DFT results

1. Sr2NiZn2P3 (space group P63/mmc), Au substituting for Zn, 1 in 12: PBEsol electronic density of states near the Fermi level (within about 0.4 eV) 0.422 states/eV per atom
2. AlPtTa (space group F-43m): r2SCAN computed E_g 0.82 eV
3. Ag3Au2(010) surface (space group Fdd2), 10.5 Å film: r²SCAN+SOC (remark: doubtful: a label or description may not fit the structure that was computed) E_vac − E_F 4.31 eV
4. LaMg2As2, (10-11) film, about 10 Å thick (on the ordered crystal's own axes), with P for the outermost As: PBEsol mean nearest-neighbour (NN) spacing 2.640 Å, thickness t measured between outermost atomic centres 8.885 Å, shortest interatomic distance between a substituted site and the remainder of the film 2.468 Å
5. AuLaBaTe3 (space group P2_1/m), neutral Te-site vacancy (V_{Te}) (next to 2 Ba and 3 La), 24-atom cell: HSE12 computed max. energy gap near E_F 0.554 eV, cell spin magnetic moment 2 μ_B, max. atomic spin moment m_s 0.115 μ_B
6. AuInBaGe2 (space group I4mm), Bi on the Ge site (Bi_{Ge}), 1 in 10: HSE12s electronic density of states near the Fermi level (within about 0.4 eV) 0.310 states/eV per atom
7. Sc2SiS(11-20) surface (space group R-3m), 3.7 Å film: HSE06 computed E_g 0.85 eV
8. Sc2RuIr (space group Fm-3m), (110) surface, 9.0 Å film: PET-MAD-S 1.6 (machine-learned potential) E_surf 2.28 J m⁻²
9. InAuNi2Sb(11-20) surface (space group P3m1), 6.3 Å film: r²SCAN+rVV10 E_vac − E_F 4.66 eV
10. Ti4Mg2CN(11-20) surface (space group P-3m1), 7.6 Å film: r2SCAN mean nearest-neighbour (NN) spacing 2.270 Å, slab thickness d between the centres of the outermost atoms 6.171 Å, minimum atomic pair distance r_min 1.918 Å
11. Mn2YB2 (space group I4/mmm), Al on the B site (Al_{B}), 1 in 10: PBEsol electronic density of states near the Fermi level (within about 0.4 eV) 0.796 states/eV per atom, near-E_F spin polarization 21.63 %, cell spin magnetic moment 10.81 μ_B, max. atomic spin moment m_s 1.181 μ_B
12. 1T-NiLi2O2(0001) surface, 4.9 Å film: HSE06 valence band maximum below the vacuum level 3.98 eV
13. Zn2Fr2Te3(010) surface (space group C2/m), 6.7 Å film: HSE12s (remark: doubtful: the cell's symmetry or starting geometry may have kept it from a lower structure) valence band maximum below the vacuum level 4.45 eV
14. Sn2PtSc6 (space group P31m), neutral Pt interstitial (Pt_{i}), 27-atom cell, from the pure elements: r2SCAN defect formation enthalpy ΔH_f -0.78 eV
15. Pd2CaSb (space group Pnma): SCAN+rVV10 electronic density of states near the Fermi level (within about 0.4 eV) 0.311 states/eV per atom
16. In2NiY6 (space group P-62m), neutral Y-site vacancy (V_{Y}) (14-fold site), 27-atom cell: vdW-DF3-opt1 electronic density of states near the Fermi level (within about 0.4 eV) 1.270 states/eV per atom
17. Sc3Ni2In4 (space group P-6), Cd substituting for In (11-fold site), 1 in 12: PBEsol substitution energy E_sub 0.15 eV
18. Ir2YLaP2O2 (space group P4mm), S on the P site (S_{P}) (site 1 of 2), 1 in 8: HSE06 electronic density of states near the Fermi level (within about 0.4 eV) 0.134 states/eV per atom
19. MoTi3S4Se2Te2 (space group Cm): r²SCAN+D3(BJ) max. atomic spin moment m_s 0.979 μ_B, E_mix (ref. Mo2S2SeTe and Ti2S2SeTe, both Pm) 33.23 meV/atom
20. MoHfSb (space group I4/mmm), neutral antisite Mo on the Hf sublattice (Mo_{Hf}), 30-atom cell: r2SCAN electronic density of states near the Fermi level (within about 0.4 eV) 0.407 states/eV per atom
21. IrKS2 (space group R3m): HSE06 computed E_g 2.31 eV
22. Nb4GaC3 (space group P63/mmc): r2SCAN length of lattice vector a 3.151 Å, c-axis length 23.97 Å
23. Mo3TiSe4Te4 (space group P3m1): SOGGA computed energy separation between the highest filled and lowest empty states 0.000 eV
24. Sn2Se3 (space group R-3c), (0001) surface, 9.7 Å film: r²SCAN+D3(BJ) electronic density of states near the Fermi level (within about 0.2 eV) 0.643 states/eV per atom